Q: What does the RPA on formation and cohesion (on r2SCAN's orbitals) give for P4 Sc1 Y3 (#160)?
A: The cohesive energy by the RPA is 5.35 eV per atom and the formation energy by the RPA is -1.58 eV per atom.

Task: estimate the the RPA on formation and cohesion (on r2SCAN's orbitals) result for Mo2 N4 Ti1 (#58).
Answer: cohesive energy by the RPA 6.04 eV per atom

Task: estimate the the RPA on formation and cohesion (on r2SCAN's orbitals) result for As1 Be1 P1 Si1 (#9).
Answer: cohesive energy by the RPA 3.85 eV per atom

Q: What does the RPA on formation and cohesion (on r2SCAN's orbitals) give for ThCr2Si2-type BaPd2As2 (I4/mmm)?
A: The cohesive energy by the RPA is 3.72 eV per atom.

Q: What does the RPA on formation and cohesion (on r2SCAN's orbitals) give for cristobalite-type boron arsenate?
A: The cohesive energy by the RPA is 4.95 eV per atom.

Q: What does the RPA on formation and cohesion (on r2SCAN's orbitals) give for Nb2 Si1 Sn2 Zr3 (#63)?
A: The cohesive energy by the RPA is 6.00 eV per atom.

Task: estimate the the RPA on formation and cohesion (on r2SCAN's orbitals) result for pyrochlore yttrium dititanate.
Answer: cohesive energy by the RPA 6.78 eV per atom

Q: What does the RPA on formation and cohesion (on r2SCAN's orbitals) give for YCoGe2 (Cmcm)?
A: The cohesive energy by the RPA is 4.70 eV per atom.

Task: estimate the the RPA on formation and cohesion (on r2SCAN's orbitals) result for Pd5 Te1 (#12).
Answer: cohesive energy by the RPA 3.57 eV per atom and formation energy by the RPA -0.22 eV per atom

Task: estimate the the RPA on formation and cohesion (on r2SCAN's orbitals) result for C2 Ge1 Hf3 (#166).
Answer: cohesive energy by the RPA 7.12 eV per atom and formation energy by the RPA -0.94 eV per atom

Task: estimate the the RPA on formation and cohesion (on r2SCAN's orbitals) result for strontium arsenate (Sr3(AsO4)2) (#166).
Answer: cohesive energy by the RPA 4.91 eV per atom

Task: estimate the the RPA on formation and cohesion (on r2SCAN's orbitals) result for Al1 B2 Ir5 Sc2 (#65).
Answer: cohesive energy by the RPA 6.57 eV per atom and formation energy by the RPA -0.71 eV per atom

Q: What does the RPA on formation and cohesion (on r2SCAN's orbitals) give for D019 Fe3Sn (#194)?
A: The cohesive energy by the RPA is 3.98 eV per atom.

Q: What does the RPA on formation and cohesion (on r2SCAN's orbitals) give for Mn1 N3 Sc2 (#12)?
A: The cohesive energy by the RPA is 5.60 eV per atom.

Q: What does the RPA on formation and cohesion (on r2SCAN's orbitals) give for Co6 Si1 Ta6 (#166)?
A: The cohesive energy by the RPA is 6.35 eV per atom.

Task: estimate the the RPA on formation and cohesion (on r2SCAN's orbitals) result for InAlSi2S6 (P1).
Answer: cohesive energy by the RPA 4.00 eV per atom

Task: estimate the the RPA on formation and cohesion (on r2SCAN's orbitals) result for As1 Ge1 Ni4 (#62).
Answer: cohesive energy by the RPA 4.17 eV per atom

Task: estimate the the RPA on formation and cohesion (on r2SCAN's orbitals) result for icosahedral boron arsenide (B6As).
Answer: cohesive energy by the RPA 5.41 eV per atom

Q: What does the RPA on formation and cohesion (on r2SCAN's orbitals) give for ordered CuI0.75Br0.25 (#6)?
A: The cohesive energy by the RPA is 2.54 eV per atom and the formation energy by the RPA is -0.33 eV per atom.

Q: What does the RPA on formation and cohesion (on r2SCAN's orbitals) give for Co1 Fe1 Li1 Mg2 S5 (#1)?
A: The cohesive energy by the RPA is 3.72 eV per atom.

Q: What does the RPA on formation and cohesion (on r2SCAN's orbitals) give for MnCu (P4/mmm)?
A: The cohesive energy by the RPA is 2.92 eV per atom.

Task: estimate the the RPA on formation and cohesion (on r2SCAN's orbitals) result for arsenic pentasulfide (As2S5) (#43).
Answer: cohesive energy by the RPA 2.84 eV per atom and formation energy by the RPA -0.08 eV per atom
Experiment gives As2S5 (phase not stated) a formation enthalpy of -0.217 eV/atom (298 K).

Q: What does the RPA on formation and cohesion (on r2SCAN's orbitals) give for CdI2-type zirconium ditelluride?
A: The cohesive energy by the RPA is 4.47 eV per atom.
Experiment gives it a cohesive energy of 4.58 eV per atom (heats of formation).

Q: What does the RPA on formation and cohesion (on r2SCAN's orbitals) give for ThCr2Si2-type BaRu2As2?
A: The cohesive energy by the RPA is 4.85 eV per atom.

Q: What does the RPA on formation and cohesion (on r2SCAN's orbitals) give for Sr2Sn (Pnma)?
A: The cohesive energy by the RPA is 2.85 eV per atom.

Task: estimate the the RPA on formation and cohesion (on r2SCAN's orbitals) result for SrZn2Sn2 (P21/m).
Answer: cohesive energy by the RPA 2.49 eV per atom

Q: What does the RPA on formation and cohesion (on r2SCAN's orbitals) give for YZrNi2Si2 (P21/m)?
A: The cohesive energy by the RPA is 5.43 eV per atom.

Task: estimate the the RPA on formation and cohesion (on r2SCAN's orbitals) result for Al1 Mn1 Pt2 (#139).
Answer: cohesive energy by the RPA 5.06 eV per atom

Q: What does the RPA on formation and cohesion (on r2SCAN's orbitals) give for Al8 Ir1 Rh7 (#221)?
A: The cohesive energy by the RPA is 5.63 eV per atom and the formation energy by the RPA is -1.10 eV per atom.

Task: estimate the the RPA on formation and cohesion (on r2SCAN's orbitals) result for Ca1 Mg2 Pd1 (#63).
Answer: cohesive energy by the RPA 2.43 eV per atom and formation energy by the RPA -0.46 eV per atom

Task: estimate the the RPA on formation and cohesion (on r2SCAN's orbitals) result for BaRh2Si2 (C2/c).
Answer: cohesive energy by the RPA 5.16 eV per atom and formation energy by the RPA -0.75 eV per atom

Q: What does the RPA on formation and cohesion (on r2SCAN's orbitals) give for calcium telluride (CaTe) (#194)?
A: The cohesive energy by the RPA is 3.75 eV per atom and the formation energy by the RPA is -1.86 eV per atom.
When CaTe (B1, Fm-3m) is measured, the formation enthalpy is -263.6 kJ/mol (298.15 K). When CaTe (Fm-3m) is measured, the cohesive energy is 662 kJ/mol (heats of formation).